Computed values

formula	space group	theory	formation energy per atom [eV/atom]
W3B4	Immm	RPA@r2SCAN	-0.24
CoPt12Re3	P4/mmm	DFT-r2SCAN	0.03